Calculated properties

At the r2SCAN+rVV10 level, Im-3m Fe(100) on Fm-3m MgO(100) shows a shortest nearest-neighbor distance across the interface of 2.10 Å and an interfacial dipole energy of 1.88 eV.
At the r2SCAN+rVV10 level, a Cu (110)/tetragonal HfO₂ (100) junction, fit 2 shows a shortest nearest-neighbor distance across the interface of 1.98 Å and an interfacial dipole energy of 1.54 eV.
According to r2SCAN+rVV10, a Co₂FeAl (100)/LiCl (100) junction has a shortest nearest-neighbor distance across the interface of 2.50 Å and an interfacial dipole energy of 0.983 eV.
According to r2SCAN+rVV10, Cmcm CrB(111) on P63mc AlN(10-10) has a shortest nearest-neighbor distance across the interface of 1.64 Å and an interfacial dipole energy of 1.41 eV.
At the r2SCAN+rVV10 level, P63/mmc Os(10-11) on I-42m Cu2ZnGeSe4(103) shows a shortest nearest-neighbor distance across the interface of 2.44 Å and an interfacial dipole energy of 0.698 eV.
According to r2SCAN+rVV10, Pnma Ni3B(010) on Fd-3m C(111) has a shortest nearest-neighbor distance across the interface of 1.60 Å.
According to r2SCAN+rVV10, an Au (111)/GdGaO₃ (100) junction has a shortest nearest-neighbor distance across the interface of 2.34 Å and an interfacial dipole energy of 0.706 eV.
According to r2SCAN+rVV10, a RuO₂ (100)/ε-GaSe (0001) junction, fit 2 has a shortest nearest-neighbor distance across the interface of 3.02 Å and an interfacial dipole energy of 0.519 eV.
At the r2SCAN+rVV10 level, Fm-3m Pt(100) on Fd-3m MgAl2O4(100), fit 4 shows a shortest nearest-neighbor distance across the interface of 2.01 Å.
According to r2SCAN+rVV10, a TiSb₂ (112)/AlN (0001)B junction, fit 4 has a shortest nearest-neighbor distance across the interface of 2.16 Å and an interfacial dipole energy of -0.479 eV.
According to r2SCAN+rVV10, a trigonal GeO₂ (101̄0)/AlPO₄ (101̄0) junction has a shortest nearest-neighbor distance across the interface of 1.70 Å.
According to r2SCAN+rVV10, I4/m Nb21S8(110) on P-3m1 CaI2(0001) has a shortest nearest-neighbor distance across the interface of 2.99 Å and an interfacial dipole energy of 0.685 eV.
According to r2SCAN+rVV10, a TaO₂ (110)/Ge (100) junction has a shortest nearest-neighbor distance across the interface of 1.94 Å and an interfacial dipole energy of -0.916 eV.
At the r2SCAN+rVV10 level, a Na (110)/Ge (100) junction, fit 3 shows a shortest nearest-neighbor distance across the interface of 2.99 Å and an interfacial dipole energy of -1.68 eV.
At the r2SCAN+rVV10 level, a Ru (0001)/BeTe (110) junction shows a shortest nearest-neighbor distance across the interface of 2.26 Å and an interfacial dipole energy of 0.991 eV.
According to r2SCAN+rVV10, a c-BN (110)/AlPO₄ (101̄0) junction has a shortest nearest-neighbor distance across the interface of 1.48 Å.
According to r2SCAN+rVV10, P4/mbm Mo3B2(100) on F-43m BeTe(110) has a shortest nearest-neighbor distance across the interface of 1.92 Å and an interfacial dipole energy of -0.797 eV.
According to r2SCAN+rVV10, P63/mmc Ti2AlC(0001) on Fd-3m C(111) has a shortest nearest-neighbor distance across the interface of 2.08 Å.
According to r2SCAN+rVV10, a Ti₅Si₃ (101̄0)/InF₃ (101̄4) junction has a shortest nearest-neighbor distance across the interface of 1.99 Å and an interfacial dipole energy of -3.31 eV.
At the r2SCAN+rVV10 level, a TiW (100) [bcc (100)]/AlN (101̄0) junction shows a shortest nearest-neighbor distance across the interface of 2.19 Å and an interfacial dipole energy of 0.554 eV.
At the r2SCAN+rVV10 level, a LiF (100)/Cu₃TaSe₄ (100) junction shows a shortest nearest-neighbor distance across the interface of 1.93 Å.
According to r2SCAN+rVV10, a PdHg (110)/BaSnF₆ (112̄0) junction has a shortest nearest-neighbor distance across the interface of 2.66 Å and an interfacial dipole energy of 0.214 eV.
At the r2SCAN+rVV10 level, an Ag₃Sn (100)/AlN (0001)B junction, fit 3 shows a shortest nearest-neighbor distance across the interface of 2.20 Å and an interfacial dipole energy of -0.773 eV.
At the r2SCAN+rVV10 level, an AlPO₄ (101̄0)/cubic C (110) junction, fit 2 shows a shortest nearest-neighbor distance across the interface of 1.46 Å.